HSE06 hybrid DFT predicts that CoPdNi4 (space group P3m1) (remark: doubtful: it includes the strain energy of another functional's geometry) has a formation enthalpy of -0.1 eV atom⁻¹.